Computed values

## wurtzite Al0.75Sc0.25N with Si on 4.17% of the cation sites and C on 4.17% of the anion sites, stress-free, one quasi-random Al34Sc12Si2C2N46 cell
r2SCAN+rVV10 results
mean Born effective charge of aluminum at right angles to the c axis: 2.61 e
mean Z*∥(Al), parallel to c: 2.72 e
mean Born effective charge of scandium at right angles to the c axis: 3.03 e
mean Z*∥(Sc), parallel to c: 3.30 e
mean Born effective charge of silicon at right angles to the c axis: 2.96 e
mean Z*∥(Si), parallel to c: 3.45 e

## (Ca, Zr)-codoped w-AlN with Ca on 4.17% and Zr on 4.17% of cation sites, unstressed, disorder represented by a single Al44Ca2Zr2N48 quasirandom cell
r2SCAN+rVV10 results
mean Born effective charge of aluminum at right angles to the c axis: 2.56 e
mean Z*∥(Al), parallel to c: 2.71 e
mean Born effective charge of calcium at right angles to the c axis: 2.17 e
mean Z*∥(Ca), parallel to c: 2.21 e
mean Born effective charge of zirconium at right angles to the c axis: 3.73 e
mean Z*∥(Zr), parallel to c: 4.19 e

## (Ca, Si)-codoped w-AlN with Ca on 8.33% and Si on 8.33% of cation sites, (0001)-oriented film at -3% biaxial strain, single Al40Ca4Si4N48 special quasirandom structure
r2SCAN+rVV10 results
mean Born effective charge of aluminum at right angles to the c axis: 2.54 e
mean Z*∥(Al), parallel to c: 2.68 e
mean Born effective charge of calcium at right angles to the c axis: 2.21 e
mean Z*∥(Ca), parallel to c: 2.23 e
mean Born effective charge of silicon at right angles to the c axis: 3.10 e
mean Z*∥(Si), parallel to c: 3.32 e

## (Zn, Hf)-codoped w-Al0.75Sc0.25N with Zn on 8.33% and Hf on 8.33% of cation sites, unstressed, disorder represented by a single Al28Sc12Hf4Zn4N48 quasirandom cell
r2SCAN+rVV10 results
mean Born effective charge of aluminum at right angles to the c axis: 2.65 e
mean Z*∥(Al), parallel to c: 2.77 e
mean Born effective charge of hafnium at right angles to the c axis: 3.56 e
mean Z*∥(Hf), parallel to c: 4.16 e
mean Born effective charge of scandium at right angles to the c axis: 3.04 e
mean Z*∥(Sc), parallel to c: 3.33 e

## wurtzite-type Al0.67Sc0.33N with yttrium substituted on 16.7% of the cation sites, (0001)-oriented film at +2% biaxial strain, single Al24Sc16Y8N48 special quasirandom structure
r2SCAN+rVV10 results
mean Born effective charge of aluminum at right angles to the c axis: 2.70 e
mean Z*∥(Al), parallel to c: 2.80 e
mean Born effective charge of scandium at right angles to the c axis: 3.01 e
mean Z*∥(Sc), parallel to c: 3.39 e
mean Born effective charge of yttrium at right angles to the c axis: 3.19 e
mean Z*∥(Y), parallel to c: 3.52 e

## Al,Ti-codoped polar orthorhombic (Pca2_1) HfO2 with Al on 6.25% and Ti on 3.12% of the cation sites and compensating vacancies on 1.56% of the O sites, unstressed, disorder represented by a single Hf29Al2TiO63 quasirandom cell
r2SCAN+rVV10 results
mean BEC of Al: 3.35 e
mean BEC of Hf: 5.17 e
mean BEC of Ti: 5.20 e
mean BEC of O: -2.57 e

## Hf0.5Zr0.5O2:Al,Ge (P21/c monoclinic), Al on 6.25% and Ge on 3.12% of cation sites, compensating vacancies on 1.56% of O sites, unstressed, disorder represented by a single Zr15Hf14Al2GeO63 quasirandom cell
r2SCAN+rVV10 results
mean BEC of Al: 3.39 e
mean BEC of Hf: 5.11 e
mean BEC of Zr: 5.20 e
mean BEC of Ge: 4.43 e
mean BEC of O: -2.55 e

## wurtzite AlN with Zn on 8.33% of the cation sites and Si on 8.33% of the cation sites, stress-free, one quasi-random Al40Zn4Si4N48 cell
r2SCAN+rVV10 results
mean Born effective charge of aluminum at right angles to the c axis: 2.56 e
mean Z*∥(Al), parallel to c: 2.70 e
mean Born effective charge of zinc at right angles to the c axis: 1.74 e
mean Z*∥(Zn), parallel to c: 1.89 e
mean Born effective charge of silicon at right angles to the c axis: 3.08 e
mean Z*∥(Si), parallel to c: 3.33 e

## wurtzite-type AlN with lanthanum substituted on 8.33% of the cation sites, (0001)-oriented film at +1% biaxial strain, single Al44La4N48 special quasirandom structure
r2SCAN+rVV10 results
mean Born effective charge of aluminum at right angles to the c axis: 2.58 e
mean Z*∥(Al), parallel to c: 2.73 e
mean Born effective charge of lanthanum at right angles to the c axis: 3.82 e
mean Z*∥(La), parallel to c: 3.85 e
mean Born effective charge of nitrogen at right angles to the c axis: -2.68 e
mean Z*∥(N), parallel to c: -2.82 e

## wurtzite-type AlN with lutetium substituted on 33.3% of the cation sites, unstressed, disorder represented by a single Al32Lu16N48 quasirandom cell
r2SCAN+rVV10 results
mean Born effective charge of aluminum at right angles to the c axis: 2.63 e
mean Z*∥(Al), parallel to c: 2.75 e
mean Born effective charge of lutetium at right angles to the c axis: 2.85 e
mean Z*∥(Lu), parallel to c: 3.14 e
mean Born effective charge of nitrogen at right angles to the c axis: -2.70 e
mean Z*∥(N), parallel to c: -2.88 e

## wurtzite-type AlN with indium substituted on 33.3% of the cation sites, (0001)-oriented film at +2% biaxial strain, single Al32In16N48 special quasirandom structure
r2SCAN+rVV10 results
mean Born effective charge of aluminum at right angles to the c axis: 2.59 e
mean Z*∥(Al), parallel to c: 2.71 e
mean Born effective charge of indium at right angles to the c axis: 2.72 e
mean Z*∥(In), parallel to c: 2.95 e
mean Born effective charge of nitrogen at right angles to the c axis: -2.64 e
mean Z*∥(N), parallel to c: -2.79 e

## silicon-doped wurtzite Al0.75Sc0.25N (6.25% of the cation sites) with 2.08% compensating cation vacancies, (0001)-oriented film at 0% biaxial strain, single Al32Sc12Si3N48 special quasirandom structure
r2SCAN+rVV10 results
mean Born effective charge of aluminum at right angles to the c axis: 2.62 e
mean Z*∥(Al), parallel to c: 2.73 e
mean Born effective charge of scandium at right angles to the c axis: 3.00 e
mean Z*∥(Sc), parallel to c: 3.29 e
mean Born effective charge of silicon at right angles to the c axis: 3.20 e
mean Z*∥(Si), parallel to c: 3.39 e

## wurtzite AlN with Sr on 8.33% of the cation sites and Zr on 8.33% of the cation sites, stress-free, one quasi-random Al40Sr4Zr4N48 cell
r2SCAN+rVV10 results
mean Born effective charge of aluminum at right angles to the c axis: 2.58 e
mean Z*∥(Al), parallel to c: 2.72 e
mean Born effective charge of strontium at right angles to the c axis: 2.30 e
mean Z*∥(Sr), parallel to c: 2.44 e
mean Born effective charge of zirconium at right angles to the c axis: 3.87 e
mean Z*∥(Zr), parallel to c: 4.23 e

## silicon-doped wurtzite AlN (6.25% of the cation sites) with 2.08% compensating cation vacancies, (0001)-oriented film at +1% biaxial strain, single Al44Si3N48 special quasirandom structure
r2SCAN+rVV10 results
mean Born effective charge of aluminum at right angles to the c axis: 2.55 e
mean Z*∥(Al), parallel to c: 2.71 e
mean Born effective charge of silicon at right angles to the c axis: 3.09 e
mean Z*∥(Si), parallel to c: 3.16 e
mean Born effective charge of nitrogen at right angles to the c axis: -2.53 e
mean Z*∥(N), parallel to c: -2.68 e

## wurtzite Al0.83Sc0.17N with Gd on 2.08% of the cation sites, stress-free, one quasi-random Al39Sc8GdN48 cell
r2SCAN+rVV10 results
mean Born effective charge of aluminum at right angles to the c axis: 2.59 e
mean Z*∥(Al), parallel to c: 2.73 e
mean Born effective charge of gadolinium at right angles to the c axis: 3.17 e
mean Z*∥(Gd), parallel to c: 3.19 e
mean Born effective charge of scandium at right angles to the c axis: 2.98 e
mean Z*∥(Sc), parallel to c: 3.19 e

## (Zn, Ta)-codoped w-AlN with Zn on 25% and Ta on 12.5% of cation sites, unstressed, disorder represented by a single Al30Zn12Ta6N48 quasirandom cell
r2SCAN+rVV10 results
mean Born effective charge of aluminum at right angles to the c axis: 2.67 e
mean Z*∥(Al), parallel to c: 2.78 e
mean Born effective charge of tantalum at right angles to the c axis: 3.85 e
mean Z*∥(Ta), parallel to c: 4.66 e
mean Born effective charge of zinc at right angles to the c axis: 1.84 e
mean Z*∥(Zn), parallel to c: 2.01 e

## tetragonal (P42/nmc) HfO2 with Al on 6.25% of the cation sites and compensating vacancies on 1.56% of the O sites, clamped to the polar phase's (111) plane at +1% biaxial strain, in its own lowest orientation, one quasi-random Hf30Al2O63 cell
r2SCAN+rVV10 results
remark: the tetragonal cell is distorted, and is tetragonal only on average
mean BEC of Al: 3.09 e
mean BEC of Hf: 5.17 e
mean BEC of O: -2.56 e

## wurtzite-type AlN with indium substituted on 50% of the cation sites, unstressed, disorder represented by a single Al24In24N48 quasirandom cell
r2SCAN+rVV10 results
mean Born effective charge of aluminum at right angles to the c axis: 2.59 e
mean Z*∥(Al), parallel to c: 2.72 e
mean Born effective charge of indium at right angles to the c axis: 2.75 e
mean Z*∥(In), parallel to c: 2.92 e
mean Born effective charge of nitrogen at right angles to the c axis: -2.67 e
mean Z*∥(N), parallel to c: -2.82 e

## wurtzite-type Al0.75Sc0.25N with boron substituted on 4.17% of the cation sites, unstressed, disorder represented by a single Al34Sc12B2N48 quasirandom cell
r2SCAN+rVV10 results
mean Born effective charge of aluminum at right angles to the c axis: 2.60 e
mean Z*∥(Al), parallel to c: 2.75 e
mean Born effective charge of scandium at right angles to the c axis: 3.00 e
mean Z*∥(Sc), parallel to c: 3.24 e
mean Born effective charge of boron at right angles to the c axis: 2.57 e
mean Z*∥(B), parallel to c: 2.52 e

## wurtzite-type Al0.75Sc0.25N with yttrium substituted on 8.33% of the cation sites, (0001)-oriented film at -3% biaxial strain, single Al32Sc12Y4N48 special quasirandom structure
r2SCAN+rVV10 results
mean Born effective charge of aluminum at right angles to the c axis: 2.61 e
mean Z*∥(Al), parallel to c: 2.71 e
mean Born effective charge of yttrium at right angles to the c axis: 3.26 e
mean Z*∥(Y), parallel to c: 3.30 e
mean Born effective charge of scandium at right angles to the c axis: 3.07 e
mean Z*∥(Sc), parallel to c: 3.19 e

## (Ca, Zr)-codoped w-AlN with Ca on 16.7% and Zr on 16.7% of cation sites, (0001)-oriented film at +2% biaxial strain, single Al32Ca8Zr8N48 special quasirandom structure
r2SCAN+rVV10 results
mean Born effective charge of aluminum at right angles to the c axis: 2.65 e
mean Z*∥(Al), parallel to c: 2.77 e
mean Born effective charge of calcium at right angles to the c axis: 2.14 e
mean Z*∥(Ca), parallel to c: 2.26 e
mean Born effective charge of zirconium at right angles to the c axis: 3.76 e
mean Z*∥(Zr), parallel to c: 4.15 e

## (Zn, Sn)-codoped w-AlN with Zn on 4.17% and Sn on 4.17% of cation sites, unstressed, disorder represented by a single Al44Zn2Sn2N48 quasirandom cell
r2SCAN+rVV10 results
mean Born effective charge of aluminum at right angles to the c axis: 2.54 e
mean Z*∥(Al), parallel to c: 2.70 e
mean Born effective charge of zinc at right angles to the c axis: 1.76 e
mean Z*∥(Zn), parallel to c: 1.86 e
mean Born effective charge of tin at right angles to the c axis: 3.14 e
mean Z*∥(Sn), parallel to c: 3.47 e

## (Zn, V)-codoped w-AlN with Zn on 16.7% and V on 8.33% of cation sites, unstressed, disorder represented by a single Al36Zn8V4N48 quasirandom cell
r2SCAN+rVV10 results
remark: the gap is narrow, which makes responses unsure
mean Born effective charge of aluminum at right angles to the c axis: 2.66 e
mean Z*∥(Al), parallel to c: 2.80 e
mean Born effective charge of zinc at right angles to the c axis: 1.80 e
mean Z*∥(Zn), parallel to c: 2.03 e
mean Born effective charge of vanadium at right angles to the c axis: 3.10 e
mean Z*∥(V), parallel to c: 3.74 e

## columnar-ordered Sc-substituted wurtzite AlN (Sc on 41.7% of cation sites, filled columns parallel to the c axis), Al28Sc20N48 periodic cell, no epitaxial constraint, relaxed lattice
r2SCAN+rVV10 results
mean Born effective charge of aluminum at right angles to the c axis: 2.68 e
mean Z*∥(Al), parallel to c: 2.68 e
mean Born effective charge of scandium at right angles to the c axis: 3.05 e
mean Z*∥(Sc), parallel to c: 3.31 e
mean Born effective charge of nitrogen at right angles to the c axis: -2.83 e
mean Z*∥(N), parallel to c: -2.94 e

## wurtzite Al0.67Sc0.33N with Ga on 16.7% of the cation sites, (0001) film at -2% biaxial strain, one quasi-random Al24Sc16Ga8N48 cell
r2SCAN+rVV10 results
mean Born effective charge of aluminum at right angles to the c axis: 2.64 e
mean Z*∥(Al), parallel to c: 2.71 e
mean Born effective charge of scandium at right angles to the c axis: 3.04 e
mean Z*∥(Sc), parallel to c: 3.19 e
mean Born effective charge of gallium at right angles to the c axis: 2.63 e
mean Z*∥(Ga), parallel to c: 2.83 e

## wurtzite AlN with Mg on 4.17% of the cation sites and Si on 4.17% of the cation sites, stress-free, one quasi-random Al44Mg2Si2N48 cell
r2SCAN+rVV10 results
mean Born effective charge of aluminum at right angles to the c axis: 2.53 e
mean Z*∥(Al), parallel to c: 2.69 e
mean Born effective charge of magnesium at right angles to the c axis: 1.81 e
mean Z*∥(Mg), parallel to c: 1.95 e
mean Born effective charge of silicon at right angles to the c axis: 3.05 e
mean Z*∥(Si), parallel to c: 3.19 e

## polar orthorhombic (Pca21) ZrO2 with Al on 3.12% of the cation sites and Ta on 3.12% of the cation sites, stress-free, one quasi-random Zr30AlTaO64 cell
r2SCAN+rVV10 results
mean BEC of Al: 3.53 e
mean BEC of Zr: 5.36 e
mean BEC of Ta: 6.34 e
mean BEC of O: -2.67 e

## wurtzite-type Al0.67Sc0.33N with lanthanum substituted on 8.33% of the cation sites, (0001)-oriented film at +1% biaxial strain, single Al28Sc16La4N48 special quasirandom structure
r2SCAN+rVV10 results
mean Born effective charge of aluminum at right angles to the c axis: 2.68 e
mean Z*∥(Al), parallel to c: 2.76 e
mean Born effective charge of scandium at right angles to the c axis: 3.04 e
mean Z*∥(Sc), parallel to c: 3.36 e
mean Born effective charge of lanthanum at right angles to the c axis: 3.82 e
mean Z*∥(La), parallel to c: 3.75 e

## wurtzite-type Al0.67Sc0.33N with yttrium substituted on 8.33% of the cation sites, (0001)-oriented film at +2% biaxial strain, single Al28Sc16Y4N48 special quasirandom structure
r2SCAN+rVV10 results
mean Born effective charge of aluminum at right angles to the c axis: 2.68 e
mean Z*∥(Al), parallel to c: 2.81 e
mean Born effective charge of scandium at right angles to the c axis: 2.99 e
mean Z*∥(Sc), parallel to c: 3.35 e
mean Born effective charge of yttrium at right angles to the c axis: 3.17 e
mean Z*∥(Y), parallel to c: 3.44 e

## silicon-doped wurtzite AlN (6.25% of the cation sites) with 2.08% compensating cation vacancies, unstressed, disorder represented by a single Al44Si3N48 quasirandom cell
r2SCAN+rVV10 results
mean Born effective charge of aluminum at right angles to the c axis: 2.54 e
mean Z*∥(Al), parallel to c: 2.70 e
mean Born effective charge of silicon at right angles to the c axis: 3.08 e
mean Z*∥(Si), parallel to c: 3.16 e
mean Born effective charge of nitrogen at right angles to the c axis: -2.52 e
mean Z*∥(N), parallel to c: -2.67 e

## hafnium-doped wurtzite AlN (6.25% of the cation sites) with 2.08% compensating cation vacancies, (0001)-oriented film at +2% biaxial strain, single Al44Hf3N48 special quasirandom structure
r2SCAN+rVV10 results
mean Born effective charge of aluminum at right angles to the c axis: 2.57 e
mean Z*∥(Al), parallel to c: 2.74 e
mean Born effective charge of hafnium at right angles to the c axis: 3.44 e
mean Z*∥(Hf), parallel to c: 4.10 e
mean Born effective charge of nitrogen at right angles to the c axis: -2.57 e
mean Z*∥(N), parallel to c: -2.77 e

## (Sr, Hf)-codoped w-AlN with Sr on 4.17% and Hf on 4.17% of cation sites, unstressed, disorder represented by a single Al44Sr2Hf2N48 quasirandom cell
r2SCAN+rVV10 results
mean Born effective charge of aluminum at right angles to the c axis: 2.56 e
mean Z*∥(Al), parallel to c: 2.71 e
mean Born effective charge of strontium at right angles to the c axis: 2.33 e
mean Z*∥(Sr), parallel to c: 2.31 e
mean Born effective charge of hafnium at right angles to the c axis: 3.52 e
mean Z*∥(Hf), parallel to c: 4.04 e